1. BeIn2GeSb4 (I-4, tetragonal): DFT (r2SCAN) total magnetic moment per atom 0.00 Bohr magnetons per atom
2. LiBe2AlO4 (P3m1): DFT (r2SCAN) bulk modulus B0 183 GPa